{"formula": "clean ruthenium (0001) surface", "case": "reaction SiH4 → SiH3* + H*, 1.01 nm² periodic slab, gas held at 10 Pa", "xc": "transition-state theory on optB88-vdW//r2SCAN+rVV10", "remark": "r2SCAN+rVV10 missed its lab check on sticking probabilities; a lower, reacted state exists; an upper limit; no saddle was found", "base-10 logarithm of the reactive sticking coefficient, 250 °C": 0.0}